First-principles data

Hf2V3Co [R-3m], at 15 GPa / SCAN / density of states within about 0.2 eV of the Fermi level: 0.748 states/eV per atom